First-principles data

Formula; System; Method; Remark; E_seg vs. substitutional solute in bulk Cu (E_seg < 0: segregation favored) [eV]
Zn segregated at the Σ5 (310)[001] symmetric tilt grain boundary in fcc Cu; most compressed Cu substitutional site, solute coverage 1/0.81 nm⁻²; r2SCAN meta-GGA; this method missed its lab check; -0.08